Computed values

Q: What does HSE give for V substituting for Cu in GeCu2O4 [Fddd] (1 in 8) (remark: doubtful: it includes the strain energy of another functional's geometry)?
A: The substitution energy is -3.16 eV.

Task: estimate the GGA-PBEsol result for the point defect Ag_Mn (site 1 of 2) in Mn₂FeTaO₆ [#146] (1 out of 8).
Answer: substitution energy 1.98 eV

Q: What does GGA-PBEsol give for the point defect La_Ta in baddeleyite-type TaNO (1 out of 8)?
A: The substitution energy is 2.72 eV.

Q: What does HSE give for the point defect Mg_Sn in chalcopyrite zinc tin diarsenide [#122] (1 out of 8) (remark: doubtful: it includes the strain energy of another functional's geometry)?
A: The substitution energy is 0.92 eV.

Task: estimate the HSE result for the point defect Cl_P in chalcopyrite cadmium germanium diphosphide (1 out of 16).
Answer: substitution energy 0.43 eV

Q: What does GGA-PBEsol give for the point defect Hf_Ta in TaNbMo₂ [#123] (1 out of 8)?
A: The substitution energy is 0.39 eV.

Task: estimate the r2SCAN+D4+SOC result for the point defect Bi_Sb in La₃Au₃Sb₄ [#220] (1 out of 16) (remark: doubtful: it includes the strain energy of another functional's geometry).
Answer: substitution energy 0.45 eV

Q: What does MACE-MPA-0 (machine-learned potential) give for the point defect H_O (next to 2 Cu) in Ba₂CuO₃ [#71] (1 out of 15)?
A: The substitution energy is 2.10 eV.

Q: What does r2SCAN+D3(BJ)-ATM give for the point defect Pd_In in yttrium indate [#185] (1 out of 6)?
A: The substitution energy is 4.37 eV.

Task: estimate the r²SCAN result for the point defect C_Ge (site 2 of 3) in Sn₂Ge₃Si₇ [#6] (1 out of 6).
Answer: substitution energy 1.94 eV

Task: estimate the HSE result for K substituting for Ti in γ-titanium aluminide [P4/mmm] (1-in-16 replacement).
Answer: substitution energy 4.72 eV

Q: What does DFT-LDA give for Ba substituting for Ca in Ca2PtNi3 [R-3m] (1 in 8) (remark: doubtful: it includes the strain energy of another functional's geometry)?
A: The substitution energy is 1.11 eV.

Task: estimate the GGA-PBEsol result for the point defect As_Ge (site 1 of 3) in SnGe₇ [#146] (1 out of 28).
Answer: substitution energy -0.03 eV

Task: estimate the HSE result for the point defect Pb_Al (site 2 of 3) in Al₃P₂As [#36] (1 out of 36).
Answer: substitution energy 2.79 eV

Q: What does DFT-LDA give for the point defect Ag_Pd in ZrPd₂O₆ [#162] (1 out of 6) (remark: doubtful: it includes the strain energy of another functional's geometry)?
A: The substitution energy is 2.44 eV.

Task: estimate the optB88-vdW result for Pt substituting for Cu (6-fold site) in LaCu7O12 [Im-3] (1 in 14) (remark: doubtful: it includes the strain energy of another functional's geometry).
Answer: substitution energy -0.53 eV

Q: What does HSE give for Si substituting for Ga (next to 4 Sb) in Ga5PSb4 [I-4] (1 in 20) (remark: doubtful: it includes the strain energy of another functional's geometry)?
A: The substitution energy is 1.48 eV.

Task: estimate the TM result for the point defect As_Te (site 6 of 7) in Mo₃VSeTe₇ [#156] (1 out of 21) (remark: doubtful: it includes the strain energy of another functional's geometry).
Answer: substitution energy 0.77 eV

Q: What does r²SCAN give for the point defect Cd_K in potassium iodate [#161] (1 out of 6)?
A: The substitution energy is 3.70 eV.

Q: What does AM05 give for Al substituting for Si in Mg2SnSiN4 [I-4] (under -1.5% of biaxial strain in the (001) plane, 1 in 4) (remark: doubtful: it includes the strain energy of another functional's geometry)?
A: The substitution energy is 2.46 eV.

Task: estimate the GGA-PBEsol result for the point defect Si_P (next to 2 Al and 2 B) in Al₃BP₃As [#25] (1 out of 12).
Answer: substitution energy 1.58 eV

Task: estimate the MACE-MPA-0 (machine-learned potential) result for vanadium substituting for Nb in A15 Nb₃Si [#223] (1 out of 24).
Answer: substitution energy 0.04 eV

Q: What does PET-OMat-S (machine-learned potential) give for As substituting for Sn in GeSi3C3Sn [Pm] (1 in 4)?
A: The substitution energy is 0.91 eV.

Task: estimate the GGA-PBEsol result for the point defect Hf_Ta (site 1 of 2) in Ta₄InC₂P [#187] (1 out of 16).
Answer: substitution energy -0.80 eV